DFT results

Formula	Space group	Case	Method	Result	measured
monoclinic TlYP2Se6	P21, No. 4	-	HSE06 hybrid DFT	calculated minimum direct band gap 2.34 eV	-
trigonal Sc2UO6	P321, No. 150	-	r2SCAN meta-GGA	volume 13 Å^3/atom	-
wolframite-type MgWO4	-	-	r2SCAN's bands fitted to HSE06's (with spin-orbit coupling)	SOC-included HSE06 gap of the input bands 4.85 eV	-
cubic NiO	Fm-3m, No. 225	-	r2SCAN+rVV10	heat of formation -1.2 eV per atom	formation enthalpy -244 kJ/mol, or -1.26 eV/atom (298 K)
rhombohedral CaGe(BO3)2	R-3, No. 148	-	r2SCAN meta-GGA	volume 10 Å^3/atom	-
Fe5Pd7	C2/m	-	r2SCAN meta-GGA	heat of formation -0.1 eV per atom	-
tetragonal Pr2Ni2Cd	P4/mbm, No. 127	-	r2SCAN meta-GGA	calculated density 7.80 g/cm³; energy relative to competing phases 21 meV per atom; total DOS at the Fermi energy 0.63 per eV per atom	-
monoclinic SrPt2As2	P21/c, No. 14	-	r2SCAN meta-GGA	calculated band gap E_g 0.0 eV	SrPt2As2 (incommensurate orthorhombic variant of CaBe2Ge2 type): band gap 0 eV (a metal, no gap)
tetragonal FeSn4	P4/mmm, No. 123	spin-unpolarized	r2SCAN meta-GGA	calculated density 7.78 g/cm³; cohesive energy 3.32 eV per atom; total DOS at the Fermi energy 0.439 per eV per atom	-
orthorhombic AgHgSI	P212121, No. 19	-	DEVSIM, from AMSET on HSE06's bands	on-state current of the n-type transistor 448 μA/μm	-
orthorhombic Y3Mg2Os	Cmmm, No. 65	-	r2SCAN meta-GGA	total magnetic moment per atom 0.0 μ_B/atom	-
hexagonal NbVGeC	P63mc, No. 186	(10-10) face	r2SCAN meta-GGA	surface energy γ 1.9 J/m2	-
orthorhombic ZrSnGe	Cmcm, No. 63	-	r2SCAN meta-GGA	heat of formation -0.5 eV per atom	-
tetragonal Mg3Ta2O8	I41/a, No. 88	-	r2SCAN meta-GGA	calculated density 6.35 g/cm³; energy relative to competing phases 61 meV per atom; cohesive energy 6.41 eV per atom	-
tetragonal Ca3Pd2	I4/mmm, No. 139	-	r2SCAN+rVV10	bulk modulus K 41 GPa	-
chalcopyrite CuAlS2	I-42d	-	r2SCAN+rVV10	calculated density 3.53 g/cm³; energy relative to competing phases -53 meV per atom; cohesive energy 4.48 eV per atom	density 3.45 g/cm³